Simulation summary

1. In2TeSe in R3m: MACE-MPA-0+D3(BJ) (machine-learned potential) elastic constant C44 7.56 GPa, Poisson's ratio (Hill average) 0.294
2. TiMoN2 in P-3m1, (10-10) surface, 4.9 Å film: revPBE work function 3.9 eV
3. gallium aluminum arsenide Ga2Al3As5 in R3m, (11-20) surface, 4.1 Å slab: GGA-PBEsol theoretical band gap 1.8 eV
4. TiMo3C2N2 in P3m1: GGA-PBEsol density 8.062 g/cm³, mean distance to the nearest neighbour 2.148 Å, lattice constant a 2.869 Å, lattice constant c 11.20 Å, mean distance from N to its 6 nearest neighbours 2.173 Å, mean distance from C to its 6 nearest neighbours 2.166 Å